Simulation summary

According to r2SCAN+rVV10, MnCs$_2$S$_2$ in Ibam has a m*$_{DOS}$ (electrons) of 0.82 m_e, a N$_C$ (300 K) of 1.9e+19 cm⁻³, a ΔE to next CB (same spin) of 0.31 eV, a hole mass of 6.8 m_e, a density of states effective mass of holes of 8.1 m_e and a valence-band effective DOS at 300 K of 5.8e+20 cm⁻³.